Compound	System	Theory	Remark	¹⁷O NMR quadrupolar coupling parameter C_Q [MHz]	EFG tensor asymmetry
InGaZnO4 (amorphous, quench rate = 3 K/ps)	O atom (bonded to 2 In and 1 Zn; 3.05 Å from the defect) at an O vacancy (charge 0; the missing O was bonded to 2 In and 1 Ga; nearest metals Ga at 1.5 Å, In at 1.8 Å, In at 2.4 Å, Zn at 3.2 Å and Zn at 3.2 Å)	r2SCAN	such values missed their lab check; a learned potential made the glass	5.73	0.64